Compound & Symmetry & System & Method & Remark & Lattice contribution to thermal conductivity at room temperature including boundary scattering with L_b = 20 nm [W/m·K] & Lattice contribution to thermal conductivity at room temperature including boundary scattering with L_b = 100 nm [W/m·K] & Lattice contribution to thermal conductivity at room temperature including boundary scattering with L_b = 1000 nm [W/m·K] \\
\hline
4H-SiC & P63mc & Ga on C's site, 4H polytype, hexagonal (h) C site, neutral, 1 unpaired electron, 1e20 defects/cm³, averaged over directions & r²SCAN + T-matrix and Boltzmann transport & this method missed its lab check; leaves out scattering by the defect's spin or reorientation; rough, as its electronic state depends on the k-points & 21.8 & 40.6 & 62.7 \\